First-principles data

Compound & Space group & Case & Theory & Remark & Result \\
\hline
CoSi & P213 & Cu on Si's site & PBEsol + defect scattering theory & not checked against measurements; only the initial slope, as a whole at.% may add far less; may not be converged with the cell's size & residual resistivity increase per at.% of defects, dilute limit 321 μΩ cm per at.% \\
Σ17 STGB with boundary plane (223) and tilt axis [1-10] in cubic rock-salt HfN & - & - & DFT (PBEsol) & not checked against measurements; a lower structure may exist; the cut leaves faces that lie above the crystal's plain ones; may depend on the cell's size & work of separation into two free surfaces 3.96 J m⁻² \\
NH/TiN(111) (1 ML, adsorbed at the next-layer N sites) & - & reaction N-H* + MoCl5 → N-MoCl4* + HCl, lateral cell area: 0.93 nm² & rev-vdW-DF2//r²SCAN+rVV10 & r2SCAN+rVV10 missed its lab check on barriers; a lower path may exist; crowded by its periodic images; the adsorbed molecule is an ion & E$_a$ from the adsorbed state 1.56 eV \\
mid-slip configuration for 1/3[1-100] on (0001) in chemically random hcp Ru$_{0.917}$Al$_{0.083}$ & - & neglecting segregation & DFT (r2SCAN) & this method probably overstates the magnetism; rough & fault-normal expansion 0.09 Å \\